1. Ca3BN3 [P4/mmm, No. 123], temperature: 300: PET-MAD, anharmonic (SCPH), on a structure that the potential relaxed and DFT didn't static ω_min in the supercell (SCPH, ML potential, T = 300 K) 38 1/cm, static ω of the softest cell-doubling phonon (T = 300 K, SCPH, ML potential) 38 1/cm, anharmonicity score σ^A with quantum zero-point fluctuations at 300 K from SCPH using an MLIP 0.22, MLIP-based SCPH lattice vibrational free energy at 300 K 46.5 meV per atom, lowest temperature of dynamical stability from SCPH with an MLIP 0.0 K, anharmonicity measure σ^A at 300 K without zero-point motion (SCPH, machine-learned potential) 0.20